## monoclinic ordered Si0.5Ge0.375Sn0.125 [Pm, #6]
DFT-LDA results
ΔHf: 0.07 eV per atom

## AuIn5 [P4/mmm]
WC results
remark: doubtful: it includes the strain energy of another functional's geometry
ΔHf: -0.05 eV per atom

## tetragonal Ba-Ga-Al compound BaGa3Al4 [P4/mmm, #123]
N12 results
ΔHf: -0.20 eV per atom

## rhombohedral Ni-Ag compound Ni2Ag3 [R-3m, #166]
TM results
remark: doubtful: it includes the strain energy of another functional's geometry
ΔHf: 0.25 eV per atom

## hexagonal Hf-Ga compound HfGa2 [P6/mmm, #191]
rMS-RPBEl results
ΔHf: -0.38 eV per atom

## BaCaW2O8 [I-4]
r2SCAN meta-GGA results
ΔHf: -2.84 eV per atom

## orthorhombic tin platinum oxide (SnPtO4) [Fdd2, #43]
r2SCAN meta-GGA results
ΔHf: -1.25 eV per atom

## trigonal cadmium mercury zinc telluride (Cd2HgZn3Te6) [P3m1, #156]
r2SCAN+SOC results
ΔHf: -0.48 eV per atom

## Ta2Nb2V2AsP5 [Cm]
r2SCAN meta-GGA results
ΔHf: -0.93 eV per atom

## monoclinic ordered Sc0.25In0.25Al0.5N [P2/m, #10]
PET-MAD-S 1.6 (machine-learned potential) results
ΔHf: -1.18 eV per atom

## rhombohedral Hf-Nb-Mo compound Hf2NbMo3 [R-3m, #166]
PET-OMAD-S (machine-learned potential) results
ΔHf: -0.12 eV per atom

## Ruddlesden-Popper Sr3Fe2O6
BEEF-vdW results
remark: not the ground state; doubtful: it includes the strain energy of another functional's geometry
ΔHf: -2.23 eV per atom
measured: formation enthalpy = -684.6 kcal/mol, or -2.699 eV/atom (298 K)

## monoclinic cobalt indium silicide (CoInSi) [P21/m, #11]
DFT (PBEsol) results
ΔHf: -0.27 eV per atom

## orthorhombic Zr-Rh-Cu compound Zr4RhCu [Cmmm, #65]
HSE06 hybrid DFT results
ΔHf: -0.41 eV per atom

## SrAuZnGa [R3m]
HSE06 hybrid DFT results
ΔHf: -0.46 eV per atom

## LiNbCu4 [F-43m]
PET-OMat-S (machine-learned potential) results
ΔHf: 0.12 eV per atom

## Au2CdSnTe4 [I-42m]
HSE06 hybrid DFT results
remark: doubtful: it includes the strain energy of another functional's geometry
ΔHf: -0.25 eV per atom

## tetragonal lanthanum zinc nitride (La3ZnN) [P4/mmm, #123]
PET-OMat-S (machine-learned potential) results
ΔHf: -0.70 eV per atom

## trigonal cesium sodium zirconium fluoride (CsNaZrF6) [P312, #149]
BEEF-vdW results
ΔHf: -3.53 eV per atom

## Sr2FeO2Cl2 [I4/mmm]
r2SCAN-L results
remark: doubtful: it includes the strain energy of another functional's geometry
ΔHf: -2.36 eV per atom

## trigonal HfWS2Te2 [P3m1, #156]
HSE06 hybrid DFT results
remark: doubtful: it includes the strain energy of another functional's geometry
ΔHf: -0.68 eV per atom

## rhombohedral KN3 (potassium azide) [R-3m, #166]
RPA@r2SCAN results
ΔHf: 0.00 eV per atom
measured: KN3 (I4/mcm): formation enthalpy = -0.33 kcal/mol

## Li2SiO3 [Cmc21]
WC results
remark: doubtful: it includes the strain energy of another functional's geometry
ΔHf: -2.53 eV per atom
measured: formation enthalpy = -1648.1 kJ/mol (298 K)

## rhombohedral cadmium tin telluride (CdSnTe2) [R-3m, #166]
rSCAN results
ΔHf: -0.31 eV per atom

## tetragonal ordered Ba0.5Sr0.5Te [P4/mmm, #123]
DFT (PBEsol) results
ΔHf: -1.74 eV per atom

## V2PtS4Se2 [C2/m]
rVV10 results
ΔHf: -0.71 eV per atom

## monoclinic NaPS [P21/m, #11]
HSE06 hybrid DFT results
remark: doubtful: it includes the strain energy of another functional's geometry
ΔHf: -0.64 eV per atom

## hexagonal tantalum vanadium nitride (Ta4VN5) [P-6m2, #187]
HSE06 hybrid DFT results
ΔHf: -1.26 eV per atom

## tetragonal In3BN2P2 [P-4m2, #115]
DFT (PBEsol) results
ΔHf: 0.05 eV per atom

## Sc2SbTe [P-6m2]
DFT-LDA results
ΔHf: -1.22 eV per atom

## Ba2CaSnSe3S [Pm]
DFT (PBEsol) results
ΔHf: -1.64 eV per atom

## monoclinic ordered BaCaSi0.5Ge0.5S4 [Pm, #6]
r2SCAN+rVV10 results
remark: doubtful: it includes the strain energy of another functional's geometry
ΔHf: -1.81 eV per atom